LaYTa2O8 (space group P2) (+0.5% uniaxial strain along [010]) was studied in GGA-PBE, where its direction-averaged hole mass m_h (harmonic mean) equals 2.343 m_0.
Within GGA-PBE, KAuBr₂ (space group P3̄m1) is found to have a direction-averaged hole mass m_h (harmonic mean) of 1.050 m_0.
Within PBE+D3(BJ), ordered Hf₀.₆Zr₀.₄S₂ (space group C2/m) (under uniaxial strain of +2% in the [010] direction) is found to have a direction-averaged hole mass m_h (harmonic mean) of 0.645 m_0, an elastic strain energy of 3.420 meV per atom and a stress along the uniaxial loading direction (positive for tension) of 2.576 GPa.
Ga₂NCl (space group Pmn2₁) was studied in DFT-LDA, where its direction-averaged hole mass m_h (harmonic mean) equals 0.544 m_0.
Ba2ScNbO6 (space group Pmm2) (+2.4% biaxial strain in the (010) plane, other dimensions held) was studied in r²SCAN, where its direction-averaged hole mass m_h (harmonic mean) equals 1.745 m_0, its elastic strain energy equals 14.42 meV per atom and its ⟨σ_∥⟩ (tension positive) equals 6.783 GPa.
Within GGA-PBEsol, ordered Mg₀.₇₅Zn₀.₂₅O (space group R3̄m) (under 6 GPa) is found to have a direction-averaged hole mass m_h (harmonic mean) of 1.121 m_0.
Within GGA-PBEsol, YScN₂ (space group P4̄m2) is found to have a direction-averaged hole mass m_h (harmonic mean) of 1.227 m_0.
BaSrHfSnO₆ (space group P4/n) was studied in LAK (remark: doubtful), where its direction-averaged hole mass m_h (harmonic mean) equals 1.463 m_0.
Within vdW-DF2, VAsO₅ (space group P1̄) (remark: doubtful) is found to have a direction-averaged hole mass m_h (harmonic mean) of 7.274 m_0.
Mg₂InGa₃O₈ (space group R3̄m) (under biaxial strain of +1.6% in the (0001) plane, other dimensions fixed) was studied in r²SCAN (remark: doubtful), where its direction-averaged hole mass m_h (harmonic mean) equals 1.611 m_0.
Within GGA-PBEsol, Sc₂InGaO₆ (space group R3) (under biaxial strain of -2.25% in the (0001) plane, other dimensions fixed) (remark: doubtful) is found to have a direction-averaged hole mass m_h (harmonic mean) of 2.005 m_0 and an elastic strain energy of 19.13 meV per atom.
BaCaTi2O6 (space group Pm) was studied in GGA-PBE, where its direction-averaged hole mass m_h (harmonic mean) equals 1.192 m_0.
Within rev-vdW-DF2, monoclinic In₂Ge₂O₇ (uniaxial [010] strain of +2%, laterally clamped) is found to have a direction-averaged hole mass m_h (harmonic mean) of 1.356 m_0.
Within GGA-PBEsol, Pb₂ZrSnO₆ (space group P4mm) is found to have a direction-averaged hole mass m_h (harmonic mean) of 0.995 m_0.
Within optB88-vdW, ordered WSe₁.₅S₀.₅ (space group Cm) ((100) biaxial strain, ε = +1.5%) is found to have a direction-averaged hole mass m_h (harmonic mean) of 0.769 m_0, an elastic strain energy of 6.478 meV per atom and a ⟨σ_∥⟩ (tension positive) of 3.276 GPa.
Within GGA-PBEsol, MgZnPI (space group P3m1) is found to have a direction-averaged hole mass m_h (harmonic mean) of 0.506 m_0, a G_Hill of 11.25 GPa, a modulus of elasticity (Hill average) of 30.09 GPa, an elastic stiffness constant C11 of 65.75 GPa and an elastic stiffness constant C12 of 39.14 GPa.